DFT results

Calculations on the Cu_Si defect in 4H-SiC (polytype 4H, site Si(h), charge state 0, 3 unpaired e⁻, avg. over directions) with PBEsol (partly with r2SCAN force constants) + T-matrix and Boltzmann transport (remark: the same calculation in r2SCAN missed its lab check; leaves out scattering by the defect's spin or reorientation; rough, as it's largely extrapolated to long waves; from a small supercell, whose images affect the defect strongly) yield a phonon thermal conductivity at 300 K and a defect density of 1 × 10²¹ cm⁻³ of 79.5 W/mK.